First-principles data

formula & system & method & remark & result \\
\hline
Si-terminated (112) slab of tetragonal WSi$_2$ with Mg substituted at one Si site 2.5 Å below the surface & - & rev-vdW-DF2 & this method missed its lab check on pure metals & substitution energy (Mg taken from solid Mg, Si returned to solid Si) 1.39 eV; segregation energy (from the like site 4.4 Å deep, negative if this site is favored) -0.03 eV \\
Cu_Pd in a-Pd$_{80}$Si$_{20}$ & sample mean, one value per site & RPBE on r2SCAN geometries & not checked against measurements; a learned potential made the glass & substitution energy (against bulk Cu and bulk Pd) 0.33 eV \\
single indium solute atom on a substitutional site 3.0 Å below the (10$\bar{1}$0) surface of ruthenium & - & rev-vdW-DF2 & this method missed its lab check on pure metals & substitution energy (In taken from gaseous InH3 minus 3/2 H2, Ru returned to solid Ru) -0.83 eV; segregation energy (from the like site 4.6 Å deep, negative if this site is favored) 0.14 eV \\
N in place of one Si atom in the top plane of the Si/Ti-terminated C54-TiSi2(131) surface & axis convention a < b < c, N relaxes away from the substitutional site & r2SCAN+rVV10 on rescaled rev-vdW-DF2 geometries & the same calculation in rev-vdW-DF2 missed its lab check on pure metals; metastable, as a structure with a displaced host atom lies lower & substitution energy (N taken from gaseous NH3 minus 3/2 H2, Si returned to solid Si) 0.87 eV; segregation energy (from the like site 4.6 Å deep, negative if this site is favored) -1.86 eV \\
Si-terminated NiSi$_2$(111) with one Ni atom 3.8 Å below the surface replaced by As & - & r2SCAN+rVV10 on rescaled rev-vdW-DF2 geometries & the same calculation in rev-vdW-DF2 missed its lab check on pure metals & substitution energy (As taken from gaseous AsH3 minus 3/2 H2, Ni returned to ferromagnetic solid Ni) 4.25 eV \\
Si-terminated (112) slab of tetragonal MoSi$_2$ with I substituted at one Si site 2.5 Å below the surface & - & rev-vdW-DF2 & this method missed its lab check on pure metals; metastable, as a structure with a displaced host atom lies lower & substitution energy (I taken from gaseous HI minus ½ H2, Si returned to solid Si) 3.61 eV; segregation energy (from the like site 4.4 Å deep, negative if this site is favored) 0.03 eV \\
Ru in place of one Ni atom 2.1 Å below the Al/Ni-terminated NiAl(110) surface & - & BEEF-vdW on rescaled rev-vdW-DF2 geometries & the same calculation in rev-vdW-DF2 missed its lab check on pure metals & substitution energy (Ru taken from solid Ru, Ni returned to ferromagnetic solid Ni) 0.07 eV; segregation energy (from the like site 4.2 Å deep, negative if this site is favored) 0.12 eV \\
single arsenic solute atom on a substitutional site 1.8 Å below the (100) surface of iridium & - & r2SCAN+rVV10 on rescaled rev-vdW-DF2 geometries & the same calculation in rev-vdW-DF2 missed its lab check on pure metals; the real surface reconstructs, unlike this one; metastable, as a structure with a displaced host atom lies lower & substitution energy (As taken from gaseous AsH3 minus 3/2 H2, Ir returned to solid Ir) 0.81 eV; segregation energy (from the like site 3.8 Å deep, negative if this site is favored) -0.19 eV \\